Simulation summary

Compound	Space group	System	Method	Remark	Result
Mo(PhEt)2 adsorbed on Mo(321)	-	PhEt: ethylbenzene	rev-vdW-DF2	-	shortest bond from adsorbate Mo to surface Mo 2.58 Å; shortest bond from adsorbate C to surface Mo 2.19 Å; shortest bond from adsorbate H to surface Mo 2.17 Å; longest C-C bond length within the adsorbate 1.54 Å; longest Mo-C bond length within the adsorbate 2.69 Å
InGaZnO4 in the amorphous state	-	In atom (bonded to 5 O; 3.84 Å from the defect) at an O vacancy holding one H (charge -1; as H on metal; the missing O was bonded to 1 In and 2 Ga; nearest metals Ga at 1.5 Å, Zn at 1.6 Å, Zn at 2.3 Å, Ga at 2.5 Å and Ga at 3.0 Å)	HSE06 on r2SCAN geometries	such values missed their lab check, which had only other elements; a learned potential made the glass; metals trap two of the electrons, and in HSE06 such forms are almost never as stable as charge +1; the sign means little, as η is near 1	quadrupole coupling C_Q of ¹¹⁵In -137 MHz
Ru(0001) with one hcp-bound O atom per four top-layer Ru atoms (2×2 periodicity)	-	C atom (bonded to O and Ru, and to 3 Ru of the surface; one of 3 alike) of intact adsorbed tricarbonyl(1,3-cyclohexadiene)ruthenium, at a coverage of 0.99/nm²	RPBE ΔSCF on r2SCAN+rVV10 geometries	its lab check passed, but had no case like this	core-level C 1s binding energy (from the Fermi level, calibrated to one measured line) 285.47 eV
gas-phase dissociation MoCl2(OMe) → MoCl2 + OCH3	-	-	PBE0-D3(BJ)//ωB97X-D3(BJ)	not checked against measurements	bond dissociation energy at 0 K 3.72 eV
bare anatase TiO2(101)	-	ordered monolayer of the sulfonic acid C4H10O3S (R-SO3H → RSO3* + H*, R = butyl, H* on a surface anion), 3.45 molecules per nm², 2 per cell	rev-vdW-DF2	this kind of calculation missed its lab check; such tilts were far too large	mean tilt of the tails from the surface normal 48.5 degrees
gas-phase dissociative ionization e⁻ + V(iPr)Cl3 → V(iPr)Cl2 + Cl⁺ + 2 e⁻	-	-	PBE0-D3(BJ)//ωB97X-D3(BJ)	not checked against measurements	thermochemical threshold energy at 0 K 16.36 eV
gaseous Si(NMe2)2(OH)⁺	-	cation of: bis(dimethylamido)(hydroxo)silicon	ωB97M-V//ωB97X-D3(BJ)	-	ground-state spin multiplicity 1
monoclinic (P21/c) Hf0.5Zr0.5O2 where Ta occupies 6.25% of the cation sites and N occupies 3.12% of the anion sites	-	unstressed, disorder represented by a single Hf15Zr15Ta2O62N2 quasirandom cell	r2SCAN+rVV10	-	monoclinic angle 99.3 degrees; volume per cation site 34.55 Å³
baddeleyite-type HfO2	-	Au on the Hf site, energetically preferred configuration in each charge state	DD-r2SCAN	not checked against measurements	relaxation volume (charge +1, Fermi level at the valence band top) 0.0 Å³; relaxation volume (charge +1, Fermi level at the conduction band bottom) 1.2 Å³; slope of the formation energy with tensile biaxial strain in the (001) plane (charge +1, Fermi level at the valence band top) 105 meV/%; slope of the formation energy with tensile strain under uniaxial stress along [100] (charge +1, Fermi level at the valence band top) 23 meV/%
Si(100)(2×1) saturated with one NH2/H pair per dimer (all NH2 on one side of the row)	-	full inhibitor layer of aniline (bound by aniline → C6H6N* + H*, opening a bond of the surface), 1.18 nm² supercell, coverage of 2.5 molecules/nm²	r2SCAN+rVV10	this layer may not form	mean length of the N-Si bonds to the surface 1.74 Å; change in the cell's dipole moment from the uninhibited surface (positive if its positive end points outward) -0.10 e Å
SiHCl adsorbed on Rh(111)	-	-	optB88-vdW//rev-vdW-DF2	the same calculation in rev-vdW-DF2 missed its lab check	formation energy (against SiH4(g), HCl(g) and H2(g)) -2.62 eV
the gas-phase reaction Ni(MeCp)2 + H2 → Ni(MeCp)H + MeCpH	-	-	ωB97M-V//PBE0-D3(BJ)	not checked against measurements; unsure, as CCSD(T) disagrees	reaction enthalpy at 298 K 149.0 kJ/mol; Gibbs energy of reaction at 298 K and 1 bar 130 kJ/mol; Gibbs energy of reaction at 500 K and 1 bar 116 kJ/mol; Gibbs energy of reaction at 700 K and 1 bar 102 kJ/mol
BN	No. 216	nitrogen–boron divacancy (V_N–V_B), charge +2, spin 1, about C3v symmetry, nucleus: B with 4 N at 1.56 to 1.57 Å, 3.86 Å from the atom with the most spin, mean of 6 alike	HSE06 hybrid DFT	-	quadrupole coupling eQVzz/h of ¹¹B 0.08 MHz; net spin on the atom (in its Voronoi cell) 0.004 electrons; net p spin on the atom (in its PAW sphere) 0.003 electrons
(111)-oriented CoSi2 with a bare surface ending in the atomic planes Si, Co, Si	-	surface Co atom (bonded to 7 Si, and to Si of the adsorbate; 0.5 Å below the adsorbate-free surface's top heavy atom) beside reacted SiH2I2 (split into SiH2 (on Co and Si) and 2 × I (on Co and Si)), at a coverage of 0.91/nm²	r2SCAN+rVV10	other products may be lower	shortest bond length Co-Si 2.25 Å; longest bond length Co-Si 2.39 Å; bond length Co-Si (to the adsorbate) 2.25 Å
RhAl	Pm-3m	free-standing 1.05 nm thick (110) film, 5 atomic layers, 300 K, current along [001], by projection on atomic spheres	r2SCAN meta-GGA	-	share of the ballistic conductance (layer 1 from the top, Al/Rh) 27.8 %; share of the ballistic conductance (layer 2 from the top, Al/Rh) 15.4 %; share of the ballistic conductance (layer 3 from the top, Al/Rh) 13.5 %
amorphous Si3N4 film surface with NH2 and NH site densities of 4.3 and 4.3 nm⁻², respectively	-	reaction N-H* + Ru(C6H6)(chd) → N-Ru(C6H6)(chd·H)* (Ru(C6H6)(chd) = (benzene)(1,3-cyclohexadiene)ruthenium) at a full inhibitor layer of acetic acid (bound by AcOH + NH2* → C2H3O2* + NH3; 4.3 per nm²), 1.16 nm² slab cell, gas phase at 10 Pa	transition-state theory on r2SCAN+rVV10	not checked against measurements; a spectator ligand has slipped on or left its metal; its edge-sharing tetrahedra may be unusually reactive; one patch of a glass that a learned potential made; the product can fall back, so it assumes a further step that takes 1 s; the slab has a lower form; with estimated vibrations	log10 of the net rate per site in s⁻¹, ignoring competing reactions (150 °C) -26.4; log10 of the net rate per site in s⁻¹, ignoring competing reactions (250 °C) -24.3; log10 of the net rate per site in s⁻¹, ignoring competing reactions (350 °C) -22.9
amorphous InGaZnO_x (In/Ga/Zn molar ratio 1/1/4)	-	Ga atom (with a share of the trapped electrons; neighbours O at 1.86, 1.89 and 1.90 Å; nearest metal Zn at 2.66 Å; 1.41 Å from the defect) at an O vacancy (charge 0; the missing O was bonded to 2 Ga and 1 Zn; nearest metals Ga at 1.4 Å, Ga at 1.6 Å, Zn at 1.7 Å, Ga at 3.1 Å and Ga at 3.5 Å)	LAK ΔSCF on r2SCAN geometries	not checked against measurements; a learned potential made the glass	core-level Ga 2p binding-energy shift (relative to its element's mean in the defect-free film) -0.30 eV
nitrogen substituting for oxygen in amorphous indium gallium oxide with In:Ga = 1:5	-	relative to half a molecule each of N2 and O2, electron chemical potential at the CBM, O site with original nearest neighbours Ga at 1.87, 1.94 Å and In at 2.16 Å	DD-PBE0	a learned potential made the glass; not checked against measurements, and a related check on crystals missed; one site in one model; includes a lasting rearrangement of the glass	formation energy (charge +1) 6.25 eV
CH3C(CH)O* dissociation to CH3C(C)O* + H* at the (111) surface of nickel	-	-	rev-vdW-DF2	this method missed its lab check	activation barrier from the adsorbed reactant 0.61 eV
amorphous InGaZnO_x (In/Ga/Zn molar ratio 5/1/3)	-	O atom (neighbours Zn at 2.01 Å (which has 4 O), In at 2.11 Å (5 O), In at 2.17 Å (7 O), In at 2.30 Å (6 O); 2.51 Å from the defect) at an O vacancy (charge +2; the missing O was bonded to 2 In and 1 Zn; nearest metals Zn at 2.0 Å, In at 2.4 Å, In at 2.5 Å, In at 3.4 Å and In at 3.5 Å)	HSE06 ΔSCF on r2SCAN geometries	not checked against measurements; a learned potential made the glass; without the cell's charged background, about 0.2 eV higher per unit of positive charge	core-level O 1s binding-energy shift (relative to its element's mean in the defect-free film) 0.35 eV
Y5Si3	P63/mcm	r2SCAN structure	LAK	-	mean Fermi velocity 2.45 ×10⁵ m/s
bilayer of WSSe (Se-W-S from the bottom) on MoSSe (S-Mo-Se from the bottom) sliding from AbA BcB to AbA CaC stacking	-	stacking written from the bottom layer up, anion sites capitalized, lattice mismatch fully accommodated by strain	DFT-LDA	not checked against measurements; the LDA lacks long-range dispersion	interlayer binding energy (in AbA CaC stacking) 12.22 meV/Å²
the gas-phase dissociative electron attachment e⁻ + AsCl2(SMe) → AsCl2⁻ + SMe	-	-	CCSD(T)//ωB97X-D3(BJ)	not checked against measurements; a ground state's spin is unsure	thermochemical threshold energy at 0 K 0.70 eV
OH-terminated α-cristobalite SiO2(101) with 4.9 single Si-OH groups per nm²	-	band of the bend of OH bonded to Hf and Si (one mode per cell) at the reacting site after the step O-H* + HfCl4 → O-HfCl3* + HCl, slab model with a cell area of 1.6 nm²	DFT (PBEsol)	not checked against measurements; the product may have lower forms	infrared intensity (per cell, field normal to the surface) 110 km/mol